First-principles data

Calculations on Li7Mn4CoO12 [C2, #5] ((001) in-plane biaxial strain of +2%) with GGA-PBEsol (remark: not the ground state) yield a lattice strain Δd/d_0 of the (001) planes of -0.987 %.